When calcium titanium trioxide (#148) is calculated with r2SCAN, the electron effective mass is 4.00 m₀.
When SmF3 (Pnma) is calculated with r2SCAN, the electron effective mass is 2.30 m₀.
When CsTlCdBr4 (#11) is calculated with r2SCAN+rVV10, the electron effective mass is 1.40 m₀.
We ran r2SCAN+rVV10 on Bi2CuScSe5 (#36) and found that its electron effective mass is 0.27 m₀.
We ran r2SCAN+rVV10 on Tl3DyY2Se6 (#12) and found that its electron effective mass is 0.77 m₀.
When Sr6Si2O (P21/c) is calculated with r2SCAN, the electron effective mass is 1.20 m₀.
We ran r2SCAN+rVV10 on TlPuGeS4 (#2) and found that its electron effective mass is 15.00 m₀.
When C7H4N4O3Zn (#14) is calculated with r2SCAN+rVV10, the electron effective mass is 3.80 m₀.